DFT results

* rhombohedral Zn5S3Te2 in R3m, No. 160: PET-OMat-S (machine-learned potential) lowest optical phonon at the zone centre (negative if imaginary) 31.04 cm⁻¹
* cubic Ti4CN3 in Pm-3m, No. 221, at 5 GPa: GFN1-xTB (tight binding) lowest optical phonon at the zone centre (negative if imaginary) 215.3 cm⁻¹